rev-vdW-DF2//r2SCAN+rVV10 predicts that the reaction O-SiHCl2* + NH3 → O-SiCl2(NH2)* + H2 (co-reactant's ligand exchange; following O-H* + SiHCl3 → O-SiHCl2* + HCl; the grafted Si is bonded to one O of the surface) on low-cristobalite SiO2(101) carrying 4.9 single (Q³) SiOH groups per 100 Å² (1.63 nm² supercell) (remark: r2SCAN+rVV10 missed its lab check on barriers) has an activation barrier (from the adsorbed state) of 1.36 eV, a transition-state energy (relative to the separated reactants) of 0.69 eV and a reverse barrier (from the adsorbed products) of 1.50 eV. RPBE//r2SCAN+rVV10 gives the reaction InCH3(g) + NH2* → NH(InH(CH3))* (insertion in a surface bond) at a surface Al atom on H/AlN(0001), with the reaction site excluded from the H coverage (θ_H = 0.75 ML, neighbouring Al site occupied by H, cell area 1.00 nm²) (remark: not checked against measurements; a higher saddle may lie on the way; a lower path may exist; the path was followed in a higher electronic state; the surface rearranged as it relaxed) an activation barrier (from the adsorbed state) of 2.89 eV, a transition-state energy (relative to the separated reactants) of 1.21 eV and a reverse barrier of 1.75 eV. HSE06-D3(BJ)//r2SCAN+rVV10 gives the reaction CH3* + H* → CH4(g) (recombinative desorption) at two bonded surface atoms (B-CH3 and N-H) on otherwise clean GaN(10-10) surface (1.32 nm² surface cell) (remark: r2SCAN+rVV10 missed its lab check on barriers) an activation barrier of 2.19 eV and a reverse barrier (from the adsorbed products) of 1.85 eV. ωB97M-V//r2SCAN+rVV10 with a CCSD(T) cluster correction predicts that the reaction Si-H* + SbCl3 → Si-SbCl2* + HCl (ligand exchange on a hydrogen-ended surface) on Si(100)-(2×1):H, one H per surface dimer atom (1.18 nm² surface cell) (remark: not checked against measurements; a lower path may exist) has an activation barrier (from the adsorbed state) of 2.24 eV, a transition-state energy (relative to the separated reactants) of 1.74 eV, a reverse barrier (from the adsorbed products) of 1.86 eV and an overall barrier (largest rise from any state to a later one, desorption included) of 2.24 eV. r2SCAN+rVV10 predicts that the reaction SnH3* → SnH2* + H* (decomposition of an adsorbed fragment; the group's H moves to a surface Ge atom that is bonded to its site, and its Sn atom bonds to a surface Ge atom that is bonded to its site) at neighbouring atoms of two dimers in one row (Ge-SnH3 and Ge-H) on otherwise clean Ge(001)-2×1 (2.56 nm² cell) (remark: this method missed its lab check on barriers; a state with two lone dangling bonds may have a lower, spin-polarized form) has an activation barrier of 0.26 eV and a reverse barrier of 0.47 eV. HSE06-D3(BJ)//r2SCAN+rVV10 predicts that the reaction HfCl4 → HfCl3* + Cl* (dissociative adsorption) on bare surface of amorphous HfO2 (1.19 nm² supercell) (remark: r2SCAN+rVV10 missed its lab check on barriers; a higher saddle may lie on the way; a lower path may exist; one patch of a glass that a learned potential made) has an activation barrier (from the adsorbed state) of 1.18 eV. rev-vdW-DF2//r2SCAN+rVV10 gives the ligand transfer F* + SiCl3(CH3) → Cl* + SiFCl2(CH3), which hands Cl to a top Ga atom (originally bonded to 5 F) on GaF3(01-12) (5-fold-coordinated site) (2.01 nm² surface cell) (remark: r2SCAN+rVV10 missed its lab check on barriers) an activation barrier (from the adsorbed state) of 0.44 eV, a transition-state energy (relative to the separated reactants) of -0.26 eV and a reverse barrier (from the adsorbed products) of 0.85 eV. rev-vdW-DF2//r2SCAN+rVV10 gives the reaction N2H4 → NHNH2* + H* (dissociative adsorption) on clean anatase TiO2(101) (1.16 nm² supercell) (remark: r2SCAN+rVV10 missed its lab check on barriers; a higher saddle may lie on the way) an activation barrier (from the adsorbed state) of 1.01 eV, a transition-state energy (relative to the separated reactants) of -0.31 eV and a reverse barrier of 0.13 eV. r2SCAN+rVV10 predicts that the etch step (*Ge)2(*GeH)Si(OH) + HF(g) + H2O(g) → (*Ge)2SiF(OH) + *GeH2 + H2O(g) (HF breaking the Si-Ge dimer bond, with H2O as the proton's relay) on Si0.5Ge0.5(100), with OH on each dimer's Si and H on its Ge, on alternate sides of the row (at the Si that starts bonded to O at 1.66, Ge at 2.39, Ge at 2.39 and Ge at 2.46 Å, whose 2.46 Å bond breaks, 1.22 nm² cell) (remark: this method missed its lab check on barriers; one random arrangement of the alloy) has an activation barrier (from the adsorbed state) of 0.82 eV, a transition-state energy (relative to the separated reactants) of -0.48 eV, a reverse barrier (from an intermediate) of 1.56 eV and an overall barrier (largest rise from any state to a later one, desorption included) of 0.82 eV. r2SCAN+rVV10 predicts that the etch step *Zr + *OH + HF(g) + HF(g) → *Zr-F + HF(g) + H2O(g) (HF turning OH into H2O, with a second HF as the proton's relay) on hydroxylated monoclinic ZrO2(001), with 7.5 bridging OH per nm² (1.07 nm² cell) (remark: not checked against measurements; no saddle was found; the barrier from the intact adsorbed state is unknown) has an activation barrier (from the start of the path) of 0.00 eV. ωB97M-V//r2SCAN+rVV10 gives the reaction GeH4(g) + H* → GeH3* + H2(g) (exchange with a surface group; the molecule's Ge atom gives one of its own H atoms to the leaving group, and takes the surface's) at a surface N atom on H-terminated GaN(000-1) (θ_H = 0.75 ML, cell area 1.05 nm²) (remark: not checked against measurements; a lower path may exist) an activation barrier (from an intermediate) of 3.37 eV, a transition-state energy (relative to the separated reactants) of 2.78 eV and a reverse barrier (from the adsorbed products) of 2.76 eV. HSE06-D3(BJ)//r2SCAN+rVV10 with a ωB97M-V cluster correction predicts that the reaction O-H* + InMe3 → O-InMe2* + CH4 (first ligand exchange) on OH/NH-terminated β-Si3N4(0001) (6.0 and 6.0 nm⁻², respectively) (1.50 nm² supercell) (remark: r2SCAN+rVV10 missed its lab check on barriers) has an activation barrier (from the adsorbed state) of 0.77 eV, a transition-state energy (relative to the separated reactants) of -0.11 eV, a reverse barrier (from the adsorbed products) of 1.66 eV and an overall barrier (largest rise from any state to a later one, desorption included) of 0.77 eV. ωB97M-V//r2SCAN+rVV10 predicts that the reaction H2O(g) → OH* + H* (dissociative adsorption; OH goes to the Ga atom and H to the Sb atom) at two bonded surface atoms (bare Ga and bare Sb) on clean (110) surface of GaSb (1.58 nm² surface cell) (remark: r2SCAN+rVV10 missed its lab check on barriers) has an activation barrier (from the adsorbed state) of 1.73 eV, a transition-state energy (relative to the separated reactants) of 0.91 eV and a reverse barrier of 0.90 eV. r2SCAN+rVV10 predicts that the etch step COF2(g) → COF (on 1 As) + F (on 1 In) (COF2 breaking its C-F bond) on clean (110) surface of InAs (1.57 nm² surface cell) (remark: not checked against measurements; a higher saddle may lie on the way; the path starts from an adduct; the saddle covers only a later part of the step) has an activation barrier (from the adsorbed state) of 0.59 eV, a transition-state energy (relative to the separated reactants) of 0.09 eV and an overall barrier (largest rise from any state to a later one) of 0.59 eV. r2SCAN+rVV10 gives the reaction In-O + H2 → In-H + H-O of one molecule with one In-O bond in a-InGaZnO4 (one In–O bond (2.2 Å, chosen for a low saddle-point energy), In under attack 5-fold coordinated by O, leaving O shared by 2 Zn and 2 In at 103°, 104° and 105° to the bond) (remark: barely checked against measurements; a learned potential made the glass; other bonds change too; probably about 0.2 eV too low, to judge by coupled cluster on molecules; the search is unsure in glasses with a metal; reducing the cations instead may be far more favourable; next to no barrier is left with zero-point energy) an activation barrier (from the molecule's lowest state beside the bond) of 0.04 eV. rev-vdW-DF2//r2SCAN+rVV10 gives the reaction GeH4(g) → GeH3* + H* (dissociative adsorption; GeH3 goes to the Al atom and H to the As atom) at two bonded surface atoms (bare Al and bare As) on pristine AlAs(110) (1.36 nm² supercell) (remark: r2SCAN+rVV10 missed its lab check on barriers) an activation barrier (from the adsorbed state) of 1.02 eV, a transition-state energy (relative to the separated reactants) of 0.62 eV and a reverse barrier of 0.61 eV.